Relaxed structures from a DFT study of P on Si's site next to a vacancy of Si in SiGe (F-43m)

They can include metastable forms and reference structures, such as a clean host or a free molecule. Learned potentials proposed many of the starting structures, and made any amorphous part.

A periodic cell (Ge128PSi126, net moment 3 μB), relaxed in r2SCAN:
255
Lattice="-11.0935 11.0935 11.0935 11.0935 -11.0935 11.0935 11.0935 11.0935 -11.0935" pbc="T T T"
Si 9.704 9.704 -9.706
Ge 8.321 8.317 -8.315
Ge 13.864 8.32 -8.32
Ge 11.093 11.091 -8.319
Ge 8.32 13.861 -8.315
Si 9.702 6.929 -6.925
Si 15.242 6.934 -6.926
Si 6.942 9.701 -6.918
Si 12.474 9.701 -6.931
Si 9.707 12.47 -6.925
Si 6.932 15.25 -6.932
Ge 8.318 5.546 -5.53
Ge 13.852 5.562 -5.52
Ge 5.564 8.313 -5.526
Ge 11.091 8.317 -5.54
Ge 8.335 11.08 -5.52
Ge 5.548 13.861 -5.544
Si 4.164 4.162 -4.158
Si 15.242 4.161 -4.155
Si 4.165 9.702 -4.156
Si 6.934 12.469 -4.155
Si 9.718 4.2 -4.118
Si 6.973 6.945 -4.118
Si 12.419 6.92 -4.115
Si 9.693 9.646 -4.115
Ge 8.321 2.785 -2.774
Ge 13.85 2.785 -2.766
Ge 19.407 2.776 -2.775
Ge 5.557 5.548 -2.774
Ge 16.625 5.556 -2.773
Ge 2.776 8.316 -2.772
Ge 13.853 8.324 -2.776
Ge 5.558 11.077 -2.766
Ge 11.097 11.079 -2.776
Ge 2.775 13.863 -2.774
Ge 8.329 13.852 -2.773
Ge 5.549 16.634 -2.775
Ge 10.985 5.653 -2.651
Ge 8.425 8.212 -2.652
Si 4.166 1.394 -1.388
Si 9.706 1.395 -1.386
Si 15.246 1.391 -1.386
Si 20.796 1.388 -1.387
Si 1.388 4.158 -1.387
Si 6.966 4.193 -1.381
Si 12.444 4.192 -1.4
Si 18.017 4.165 -1.385
Si 4.168 6.933 -1.386
Si 15.236 6.934 -1.365
Si 1.388 9.706 -1.386
Si 6.965 9.671 -1.4
P 12.451 9.677 -1.37
Si 4.164 12.473 -1.386
Si 9.707 12.462 -1.365
Si 6.937 15.245 -1.386
Si 1.387 15.252 -1.387
Si 4.161 18.023 -1.388
Ge 10.919 8.146 -0.208
Ge 8.392 5.62 -0.061
Ge 2.776 0.003 -0.002
Ge 8.321 0.003 -0.003
Ge 13.867 0 0.003
Ge 19.412 -0.001 0
Ge -0.001 2.772 -0.001
Ge 5.562 2.789 -0.004
Ge 11.094 2.783 -0.001
Ge 16.637 2.771 0.002
Ge 2.775 5.548 -0.003
Ge 13.849 5.536 0.007
Ge 0.001 8.318 0.002
Ge 5.556 8.32 0
Ge 2.774 11.094 0.004
Ge 8.309 11.076 0.007
Ge -0.001 13.867 0.001
Ge 5.544 13.864 0.002
Ge 2.771 16.64 0
Ge -0.002 19.413 0
Si 12.434 6.958 1.322
Si 9.73 9.661 1.322
Si 4.158 -1.387 1.386
Si 9.702 -1.385 1.389
Si 15.256 -1.387 1.391
Si 1.386 1.385 1.386
Si 6.936 1.392 1.383
Si 12.477 1.39 1.383
Si 18.027 1.384 1.389
Si -1.387 4.155 1.389
Si 4.165 4.163 1.382
Si 9.695 4.182 1.359
Si 15.251 4.158 1.386
Si 1.388 6.93 1.389
Si 6.955 6.922 1.36
Si -1.386 9.707 1.39
Si 4.163 9.704 1.383
Si 1.386 12.484 1.392
Si 6.931 12.477 1.386
Si -1.388 15.252 1.388
Si 4.156 15.254 1.389
Si 1.383 18.025 1.388
Ge 11.091 5.555 2.747
Ge 8.328 8.318 2.748
Ge 8.315 -2.774 2.777
Ge 13.872 -2.774 2.779
Ge 5.548 0.002 2.769
Ge 11.095 0.001 2.772
Ge 16.647 -0.003 2.783
Ge 2.775 2.775 2.769
Ge 8.323 2.781 2.764
Ge 13.866 2.771 2.773
Ge -0.001 5.542 2.777
Ge 5.554 5.55 2.764
Ge 16.637 5.542 2.773
Ge -2.774 8.319 2.774
Ge 2.774 8.322 2.773
Ge 13.835 8.308 2.751
Ge -0.001 11.099 2.78
Ge 5.544 11.093 2.773
Ge 11.08 11.062 2.75
Ge -2.776 13.868 2.777
Ge 2.77 13.874 2.783
Ge 8.315 13.864 2.773
Ge -0.004 16.641 2.778
Ge 5.541 16.64 2.778
Si 12.476 4.168 4.146
Si 9.706 6.933 4.145
Si 15.24 6.93 4.146
Si 6.941 9.703 4.146
Si 9.703 12.467 4.146
Si 9.704 -4.16 4.162
Si 15.261 -4.161 4.169
Si 6.927 -1.384 4.165
Si 12.481 -1.387 4.161
Si 4.164 1.391 4.154
Si 9.708 1.39 4.155
Si 15.253 1.384 4.162
Si 1.388 4.154 4.165
Si 6.936 4.163 4.152
Si -1.387 6.931 4.162
Si 4.163 6.934 4.155
Si 1.386 9.708 4.161
Si 12.474 9.702 4.152
Si -1.389 12.489 4.169
Si 4.157 12.48 4.162
Si -4.158 15.256 4.166
Si 1.38 15.263 4.176
Si 6.929 15.253 4.162
Ge 8.317 -5.548 5.547
Ge 11.094 -2.775 5.547
Ge 2.774 0.001 5.535
Ge 8.323 0 5.544
Ge 13.87 -0.003 5.549
Ge 5.549 2.776 5.542
Ge 11.095 2.778 5.539
Ge -2.775 5.544 5.547
Ge 2.773 5.549 5.544
Ge 8.322 5.549 5.54
Ge 13.863 5.544 5.542
Ge -0.002 8.321 5.547
Ge 5.55 8.321 5.539
Ge 11.088 8.316 5.541
Ge -2.78 11.096 5.544
Ge 2.77 11.097 5.55
Ge 8.317 11.091 5.542
Ge -5.547 13.867 5.547
Ge 5.541 13.869 5.55
Ge 5.537 -2.777 5.555
Ge -0.004 2.764 5.555
Ge -0.008 13.885 5.568
Si 6.93 -4.16 6.937
Si 12.482 -4.164 6.932
Si 4.154 -1.369 6.938
Si 9.708 -1.387 6.933
Si 1.404 1.381 6.938
Si 6.939 1.391 6.927
Si 12.48 1.388 6.93
Si -1.388 4.157 6.937
Si 4.164 4.166 6.927
Si 9.707 4.162 6.928
Si 15.252 4.157 6.931
Si -4.165 6.932 6.929
Si 1.386 6.935 6.933
Si 6.935 6.934 6.928
Si 12.479 6.933 6.93
Si -1.391 9.709 6.932
Si 4.161 9.707 6.93
Si 9.706 9.706 6.93
Si -4.159 12.484 6.936
Si 1.382 12.486 6.937
Si 6.93 12.48 6.931
Ge 11.094 -5.551 8.317
Ge 8.322 -2.775 8.32
Ge 5.558 0.001 8.316
Ge 11.095 0 8.319
Ge 2.774 2.785 8.317
Ge 8.323 2.775 8.319
Ge -0.003 5.549 8.32
Ge 5.548 5.55 8.319
Ge 11.093 5.546 8.318
Ge -2.779 8.321 8.317
Ge 2.773 8.322 8.319
Ge 8.319 8.32 8.318
Ge 13.866 8.318 8.318
Ge -5.547 11.095 8.318
Ge -0.005 11.096 8.322
Ge 5.542 11.095 8.319
Ge 11.09 11.093 8.318
Ge -8.319 13.867 8.317
Si 9.708 -4.164 9.707
Si 6.937 -1.388 9.708
Si 4.158 1.385 9.684
Si 9.708 1.386 9.706
Si 1.384 4.164 9.708
Si 6.929 4.156 9.703
Si -1.391 6.935 9.707
Si 4.16 6.935 9.706
Si 9.704 6.931 9.705
Si -9.707 9.707 9.705
Si -4.162 9.708 9.707
Si 1.385 9.709 9.707
Si 6.931 9.707 9.706
Ge 8.32 -5.55 11.094
Ge 5.552 -2.779 11.092
Ge 2.767 -0.005 11.081
Ge 8.322 0 11.094
Ge -0.006 2.778 11.092
Ge 5.54 2.767 11.097
Ge -2.778 5.547 11.094
Ge 2.773 5.549 11.094
Ge 8.316 5.543 11.095
Ge -5.549 8.32 11.092
Ge -0.002 8.322 11.095
Ge 5.547 8.32 11.095
Si 6.935 -4.165 12.483
Si 4.148 -1.409 12.472
Si 1.363 1.375 12.473
Si 6.933 1.384 12.48
Si -1.392 4.162 12.483
Si 4.157 4.16 12.48
Si -4.166 6.934 12.483
Si 1.387 6.935 12.483
Si 6.932 6.932 12.482
Ge 5.534 0 13.856
Ge 2.773 2.761 13.857
Ge -0.002 5.547 13.867
Ge 5.547 5.544 13.871
Si 6.925 -1.388 15.247
Si 1.384 4.153 15.247
Si 4.157 1.384 15.254
Ge 5.537 -2.775 16.631
Ge 2.768 -0.004 16.636
Ge -0.003 2.764 16.631
Ge 2.775 5.541 16.637
Si 4.158 -1.387 18.025
Si 1.385 1.385 18.025
Si -1.389 4.155 18.023

A periodic cell (Ge128PSi126, net moment 3 μB), relaxed in HSE06:
255
Lattice="-11.1025 11.1025 11.1025 11.1025 -11.1025 11.1025 11.1025 11.1025 -11.1025" pbc="T T T"
Si 9.713 9.713 -9.713
Ge 8.328 8.324 -8.322
Ge 8.327 13.873 -8.321
Si 9.71 6.935 -6.93
Si 15.255 6.941 -6.93
Si 6.949 9.709 -6.922
Si 12.486 9.711 -6.937
Si 9.715 12.48 -6.93
Si 6.939 15.263 -6.936
Ge 8.326 5.551 -5.535
Ge 13.863 5.568 -5.522
Ge 5.571 8.32 -5.528
Ge 11.101 8.326 -5.545
Ge 8.343 11.088 -5.522
Ge 5.554 13.873 -5.547
Si 4.167 4.165 -4.161
Si 15.255 4.166 -4.157
Si 4.17 9.711 -4.159
Si 6.941 12.48 -4.157
Si 4.164 15.264 -4.165
Si 9.724 4.205 -4.121
Si 6.979 6.949 -4.121
Si 12.43 6.93 -4.117
Si 9.705 9.655 -4.117
Ge 2.777 2.776 -2.778
Ge 8.328 2.787 -2.776
Ge 13.86 2.789 -2.768
Ge 19.423 2.78 -2.776
Ge 5.562 5.553 -2.776
Ge 16.638 5.562 -2.775
Ge 2.779 8.323 -2.774
Ge 13.864 8.335 -2.776
Ge 5.564 11.085 -2.768
Ge 11.11 11.089 -2.776
Ge 2.779 13.875 -2.775
Ge 8.337 13.863 -2.775
Ge 5.554 16.648 -2.776
Ge 10.992 5.661 -2.651
Ge 8.436 8.217 -2.651
Si 4.171 1.396 -1.389
Si 9.714 1.396 -1.387
Si 15.258 1.394 -1.387
Si 1.389 4.163 -1.388
Si 6.972 4.197 -1.384
Si 12.454 4.197 -1.399
Si 18.032 4.169 -1.386
Si 4.171 6.939 -1.387
Si 15.248 6.942 -1.366
Si 1.39 9.715 -1.388
Si 6.971 9.679 -1.399
P 12.462 9.686 -1.372
Si 4.169 12.483 -1.387
Si 9.717 12.473 -1.366
Si 1.389 15.265 -1.388
Si 6.944 15.257 -1.386
Ge 10.926 8.151 -0.211
Ge 8.401 5.626 -0.062
Ge 2.779 0.004 -0.002
Ge 8.328 0.003 -0.003
Ge 13.879 0.001 0.004
Ge 19.429 0 0.001
Ge 0 2.775 -0.001
Ge 5.568 2.793 -0.004
Ge 11.103 2.785 0
Ge 16.651 2.774 0.002
Ge 13.861 5.541 0.008
Ge 2.778 5.553 -0.003
Ge 0.002 8.327 0.002
Ge 5.56 8.329 0
Ge 2.776 11.104 0.004
Ge 8.316 11.086 0.008
Ge 0 13.879 0.002
Ge 5.549 13.876 0.002
Ge 2.775 16.654 0.001
Ge -0.001 19.429 0
Si 12.444 6.962 1.322
Si 9.737 9.669 1.322
Si 4.162 -1.387 1.387
Si 9.711 -1.386 1.39
Si 15.27 -1.387 1.393
Si 1.388 1.388 1.387
Si 6.942 1.394 1.384
Si 12.488 1.391 1.385
Si 18.042 1.386 1.391
Si -1.388 4.159 1.391
Si 4.169 4.168 1.384
Si 9.706 4.186 1.362
Si 15.264 4.162 1.388
Si 1.389 6.936 1.39
Si 6.961 6.931 1.362
Si -1.386 9.716 1.391
Si 4.166 9.713 1.385
Si 1.388 12.495 1.393
Si 6.937 12.489 1.388
Si -1.389 15.266 1.39
Si 4.161 15.267 1.391
Si 1.385 18.041 1.389
Ge 2.774 -2.775 2.776
Ge 8.322 -2.775 2.779
Ge 13.884 -2.776 2.782
Ge 0 -0.001 2.776
Ge 5.553 0.003 2.771
Ge 11.104 0.001 2.775
Ge 16.661 -0.003 2.786
Ge 2.778 2.778 2.771
Ge 8.33 2.785 2.765
Ge 13.878 2.774 2.776
Ge 0 5.548 2.779
Ge 16.651 5.547 2.776
Ge 5.56 5.555 2.765
Ge 11.101 5.561 2.751
Ge -2.776 8.327 2.776
Ge 2.776 8.329 2.775
Ge 8.336 8.326 2.751
Ge 13.845 8.315 2.752
Ge -0.001 11.109 2.782
Ge 5.549 11.103 2.776
Ge 11.09 11.07 2.752
Ge -2.778 13.88 2.78
Ge 2.772 13.886 2.786
Ge 8.322 13.877 2.776
Ge -0.003 16.656 2.781
Ge 5.545 16.655 2.782
Si 12.488 4.173 4.15
Si 9.715 6.94 4.149
Si 15.252 6.937 4.149
Si 6.948 9.713 4.15
Si 9.711 12.477 4.149
Si 9.713 -4.163 4.166
Si 15.275 -4.164 4.174
Si 6.933 -1.385 4.169
Si 12.492 -1.387 4.165
Si 4.168 1.393 4.157
Si 9.716 1.393 4.157
Si 15.267 1.386 4.166
Si 1.39 4.158 4.168
Si 6.943 4.168 4.156
Si -1.388 6.938 4.166
Si 4.168 6.941 4.157
Si 1.388 9.717 4.165
Si 12.485 9.71 4.156
Si -1.389 12.5 4.174
Si 4.161 12.492 4.166
Si -4.161 15.269 4.17
Si 1.382 15.277 4.18
Si 6.935 15.266 4.166
Ge 2.777 0.003 5.539
Ge 8.33 0.002 5.548
Ge 5.555 2.78 5.546
Ge 11.104 2.781 5.544
Ge 13.876 5.549 5.547
Ge 2.777 5.555 5.548
Ge 8.33 5.555 5.545
Ge 5.556 8.329 5.544
Ge 11.098 8.323 5.546
Ge -2.782 11.105 5.548
Ge 8.324 11.101 5.547
Ge 8.324 -5.551 5.552
Ge 5.542 -2.778 5.559
Ge 11.104 -2.777 5.552
Ge 13.882 -0.003 5.555
Ge -0.003 2.767 5.559
Ge -2.776 5.549 5.552
Ge -0.002 8.329 5.552
Ge 2.772 11.107 5.555
Ge -5.552 13.878 5.551
Ge -0.008 13.899 5.574
Ge 5.545 13.882 5.555
Si 6.936 -4.162 6.943
Si 12.492 -4.167 6.937
Si 4.158 -1.368 6.944
Si 9.717 -1.387 6.939
Si 1.407 1.384 6.944
Si 6.945 1.394 6.933
Si 12.492 1.39 6.935
Si -1.387 4.161 6.943
Si 4.169 4.17 6.933
Si 9.716 4.166 6.934
Si -4.168 6.938 6.935
Si 1.388 6.942 6.939
Si 6.941 6.941 6.934
Si 12.49 6.939 6.936
Si -1.392 9.717 6.937
Si 4.165 9.717 6.935
Si 9.714 9.715 6.936
Si -4.162 12.495 6.941
Si 1.383 12.497 6.943
Si 6.936 12.491 6.938
Ge 11.103 -5.555 8.324
Ge 8.329 -2.776 8.327
Ge 5.563 0.003 8.323
Ge 11.105 0.001 8.326
Ge 2.778 2.788 8.323
Ge 8.33 2.778 8.326
Ge -0.001 5.554 8.327
Ge 5.553 5.555 8.326
Ge 11.103 5.551 8.326
Ge -8.327 8.325 8.326
Ge -2.78 8.328 8.324
Ge 2.776 8.33 8.326
Ge 8.326 8.328 8.326
Ge -5.552 11.105 8.325
Ge -0.005 11.106 8.329
Ge 5.547 11.106 8.327
Si 9.711 -9.713 9.714
Si 9.716 -4.166 9.715
Si 6.943 -1.388 9.716
Si 4.161 1.386 9.692
Si 9.717 1.389 9.714
Si 1.387 4.168 9.716
Si 6.934 4.16 9.712
Si -6.938 6.936 9.714
Si -1.391 6.941 9.715
Si 4.164 6.942 9.714
Si 9.712 6.938 9.714
Si -9.714 9.716 9.714
Si -4.165 9.717 9.715
Si 1.387 9.717 9.715
Si 6.937 9.717 9.715
Ge 8.327 -5.554 11.104
Ge 5.557 -2.78 11.101
Ge 2.768 -0.007 11.089
Ge 8.329 0.001 11.104
Ge -0.005 2.782 11.101
Ge 5.544 2.769 11.106
Ge 8.323 5.548 11.105
Ge -2.779 5.552 11.104
Ge 2.776 5.554 11.104
Ge -5.552 8.327 11.102
Ge -0.001 8.329 11.105
Ge 5.552 8.328 11.105
Si 6.941 -4.168 12.494
Si 4.15 -1.411 12.482
Si 1.364 1.375 12.482
Si 6.938 1.386 12.49
Si -1.393 4.166 12.494
Si 4.161 4.163 12.49
Si -4.168 6.94 12.494
Si 1.389 6.941 12.494
Si 6.938 6.939 12.493
Ge 5.538 0 13.867
Ge 2.775 2.763 13.867
Ge 5.552 5.549 13.882
Ge -0.001 5.552 13.879
Si 6.931 -1.389 15.259
Si 4.16 1.385 15.266
Si 1.386 4.156 15.259
Ge 5.541 -2.777 16.645
Ge 2.771 -0.004 16.649
Ge -0.003 2.766 16.645
Ge 2.778 5.545 16.651
Si 4.161 -1.388 18.04
Si 1.387 1.387 18.04
Si -1.39 4.159 18.037
Ge -0.002 0.001 19.428

A periodic cell (Ge128PSi126, net moment 1 μB), relaxed in HSE06:
255
Lattice="-11.1025 11.1025 11.1025 11.1025 -11.1025 11.1025 11.1025 11.1025 -11.1025" pbc="T T T"
Si 9.714 9.707 -9.705
Ge 8.331 8.32 -8.31
Ge 13.875 8.327 -8.314
Ge 11.101 11.089 -8.309
Ge 8.332 13.839 -8.285
Si 9.709 6.929 -6.915
Si 6.955 9.695 -6.898
Si 12.48 9.703 -6.914
Si 9.715 12.429 -6.875
Si 6.944 15.254 -6.927
Ge 8.32 5.542 -5.526
Ge 13.887 5.565 -5.521
Ge 5.562 8.314 -5.515
Ge 11.099 8.304 -5.512
Ge 5.56 13.861 -5.541
Ge 8.355 11.005 -5.433
Si 15.277 4.163 -4.158
Si 4.16 9.708 -4.154
Si 9.724 4.192 -4.122
Si 6.938 6.903 -4.105
Si 12.471 6.933 -4.111
Si 6.947 12.462 -4.141
Si 9.713 9.523 -3.971
Ge 8.314 2.786 -2.779
Ge 13.889 2.78 -2.773
Ge 5.492 5.518 -2.796
Ge 5.563 11.071 -2.761
Ge 2.78 13.873 -2.78
Ge 8.342 13.855 -2.767
Ge 5.552 16.646 -2.779
Ge 11.062 5.607 -2.687
Ge 11.128 11.059 -2.739
Ge 8.337 8.042 -2.481
Si 9.712 1.404 -1.394
Si 15.276 1.386 -1.385
Si 6.913 4.181 -1.411
Si 12.503 4.184 -1.394
Si 4.149 6.937 -1.387
Si 4.167 12.478 -1.383
Si 9.72 12.461 -1.358
Si 1.392 15.265 -1.389
Si 6.943 15.254 -1.389
Si 4.164 18.038 -1.389
Si 6.943 9.669 -1.348
Ge 8.31 5.787 -0.292
Ge 10.987 8.165 -0.32
Ge 2.771 -0.002 0.002
Ge 8.329 0.01 -0.007
Ge 13.879 0.01 0.005
Ge 19.431 -0.007 0.006
Ge -0.006 2.766 0.006
Ge 5.542 2.784 -0.007
Ge 11.098 2.812 -0.02
Ge 16.661 2.771 0.009
Ge 2.762 5.551 -0.001
Ge 13.873 5.561 0.021
Ge -0.004 8.328 0.002
Ge 5.5 8.344 0.026
Ge 2.757 11.115 0.005
Ge 8.334 11.068 0.027
Ge -0.004 13.889 0.003
Ge 5.552 13.871 0.002
Ge 2.776 16.654 0.003
Ge 0.001 19.427 0.004
Si 9.694 4.325 1.218
Si 6.942 6.953 1.333
Si 12.459 7.021 1.305
Si 9.797 9.644 1.293
Si 4.16 -1.384 1.393
Si 9.714 -1.38 1.384
Si 15.271 -1.383 1.399
Si 1.383 1.38 1.397
Si 6.943 1.409 1.372
Si 12.482 1.41 1.378
Si 18.047 1.376 1.402
Si -1.39 4.138 1.412
Si 4.157 4.167 1.382
Si 15.274 4.166 1.388
Si 1.378 6.935 1.394
Si -1.387 9.718 1.393
Si 4.127 9.73 1.403
Si 1.378 12.505 1.397
Si 6.941 12.481 1.386
Si -1.389 15.274 1.395
Si 4.164 15.265 1.391
Si 1.388 18.041 1.395
Ge 8.339 2.871 2.676
Ge 5.559 5.561 2.746
Ge 11.101 5.601 2.699
Ge 8.351 8.331 2.716
Ge 11.095 11.066 2.745
Ge 8.326 -2.771 2.772
Ge 13.884 -2.774 2.785
Ge 5.558 0.012 2.767
Ge 11.104 0.015 2.764
Ge 16.668 -0.009 2.802
Ge 2.772 2.776 2.774
Ge 13.881 2.781 2.771
Ge -0.005 5.541 2.787
Ge -2.772 8.326 2.78
Ge 2.757 8.33 2.785
Ge 13.869 8.32 2.755
Ge -0.003 11.111 2.784
Ge 5.545 11.103 2.775
Ge -2.774 13.884 2.784
Ge 2.773 13.889 2.789
Ge 8.326 13.871 2.772
Ge 0 16.658 2.79
Si 9.714 1.447 4.102
Si 6.947 4.181 4.134
Si 12.476 4.191 4.116
Si 4.168 6.943 4.148
Si 9.714 6.946 4.13
Si 6.956 9.706 4.13
Si 9.719 12.472 4.141
Si 4.166 -4.16 4.171
Si 9.712 -4.161 4.159
Si 15.271 -4.168 4.179
Si 6.94 -1.375 4.159
Si 12.488 -1.379 4.16
Si 4.168 1.394 4.157
Si 15.267 1.387 4.167
Si 1.386 4.151 4.175
Si -1.388 6.935 4.172
Si -4.164 9.714 4.162
Si 1.378 9.719 4.175
Si -1.387 12.501 4.176
Si 4.163 12.493 4.168
Si -4.165 15.266 4.174
Si 1.389 15.28 4.188
Ge 11.099 -2.769 5.544
Ge 2.782 0.001 5.546
Ge 8.336 0.038 5.512
Ge 5.562 2.787 5.533
Ge 11.105 2.798 5.522
Ge 2.78 5.554 5.544
Ge 8.334 5.562 5.531
Ge 13.874 5.551 5.531
Ge 5.562 8.329 5.532
Ge 11.102 8.322 5.533
Ge 8.329 11.094 5.535
Ge 5.556 -2.771 5.555
Ge 13.879 0 5.553
Ge -0.001 2.755 5.572
Ge -2.774 5.544 5.56
Ge -0.006 8.329 5.56
Ge -2.78 11.106 5.552
Ge 2.775 11.106 5.556
Ge -0.001 13.894 5.574
Ge 5.557 13.878 5.551
Si 6.945 -4.16 6.939
Si 12.48 -4.164 6.934
Si 4.176 -1.365 6.942
Si 9.714 -1.365 6.917
Si 6.953 1.405 6.922
Si 12.487 1.4 6.924
Si -1.386 4.155 6.95
Si 4.17 4.168 6.928
Si 9.718 4.174 6.924
Si 15.263 4.159 6.93
Si -4.164 6.937 6.941
Si 1.392 6.941 6.938
Si 6.942 6.939 6.927
Si 12.491 6.939 6.928
Si -1.392 9.719 6.945
Si 4.172 9.714 6.93
Si 9.713 9.706 6.928
Si -4.168 12.492 6.939
Si 1.391 12.497 6.947
Si 6.945 12.483 6.932
Si 1.401 1.367 6.954
Ge 11.097 -5.556 8.323
Ge 5.551 -5.539 8.33
Ge 2.789 -2.751 8.34
Ge 8.334 -2.765 8.317
Ge 13.865 -2.778 8.329
Ge 5.578 0.013 8.319
Ge 11.1 0.012 8.317
Ge 2.781 2.781 8.324
Ge 8.335 2.788 8.319
Ge 0.003 5.551 8.328
Ge 5.554 5.555 8.322
Ge 11.108 5.552 8.32
Ge -2.779 8.329 8.331
Ge 2.781 8.331 8.324
Ge 8.328 8.322 8.321
Ge 13.877 8.323 8.323
Ge -5.555 11.103 8.326
Ge -0.001 11.11 8.331
Ge 5.558 11.099 8.324
Ge 11.093 11.092 8.323
Ge 8.324 13.876 8.325
Si 6.939 -6.939 9.719
Si 12.479 -6.945 9.717
Si 4.164 -4.159 9.74
Si 9.714 -4.166 9.715
Si 6.952 -1.383 9.714
Si 12.48 -1.381 9.712
Si 4.193 1.41 9.694
Si 9.717 1.397 9.712
Si 1.391 4.165 9.716
Si 6.947 4.174 9.711
Si -1.386 6.941 9.716
Si 4.166 6.942 9.714
Si 9.719 6.939 9.713
Si -4.167 9.719 9.718
Si 1.393 9.72 9.715
Si 6.943 9.71 9.715
Si 12.488 9.711 9.713
Si -6.947 12.491 9.711
Si 9.71 12.484 9.716
P 1.44 -1.371 9.763
Ge 8.332 -5.564 11.114
Ge 5.571 -2.776 11.105
Ge 2.822 0.029 11.099
Ge 8.334 0.007 11.103
Ge 0.002 2.775 11.102
Ge 5.565 2.788 11.107
Ge -2.779 5.55 11.098
Ge 2.779 5.554 11.103
Ge 8.33 5.56 11.107
Ge -5.556 8.328 11.104
Ge 0.004 8.331 11.104
Ge 5.551 8.33 11.107
Si 6.949 -4.171 12.498
Si 4.175 -1.4 12.491
Si 1.378 1.377 12.486
Si 6.947 1.393 12.493
Si -1.394 4.161 12.486
Si 4.166 4.167 12.492
Si -4.165 6.941 12.489
Si 1.391 6.941 12.494
Si 6.939 6.943 12.498
Ge 5.559 -5.56 13.884
Ge 5.553 0.006 13.873
Ge 2.778 2.767 13.868
Ge -5.55 5.551 13.881
Ge -0.007 5.551 13.87
Ge 5.553 5.552 13.886
Si 4.164 -4.162 15.254
Si 1.393 -1.391 15.253
Si 4.161 1.383 15.264
Si -4.16 4.161 15.264
Si 1.376 4.155 15.25
Ge 2.772 -0.006 16.65
Ge -0.006 2.763 16.641
Ge 2.755 5.545 16.64
Ge 5.55 -2.778 16.651
Ge 5.542 2.772 16.653
Ge -2.775 5.551 16.651
Si 4.162 -1.39 18.04
Si 1.375 1.375 18.036
Si 4.12 4.143 18.024
Si -1.39 4.156 18.035
Ge 2.752 2.761 19.427
